Computed values

r2SCAN run on Ti2MnFe in Fm-3m finished: elastic constant (C11) = 112 GPa, elastic constant (C12) = 29.6 GPa, elastic constant (C44) = 50.5 GPa